r2SCAN+rVV10 gives the reaction SiH2Cl2(g) → SiH2Cl* + Cl* (dissociative adsorption; the two halves go to the two atoms of one dimer) at whichever two nearby dimer atoms give the lowest path (bare Si and bare Si) on adsorbate-free Si(001)-(2×1) (surface supercell of 2.36 nm²) a zero-point correction to the activation barrier (from the adsorbed state) of -0.01 eV, a zero-point correction to the transition-state energy (relative to the separated reactants) of 0.01 eV, a zero-point correction to the adsorption energy before reaction of 0.02 eV and a zero-point correction to the reaction energy (from the separated reactants to the product) of 0.02 eV.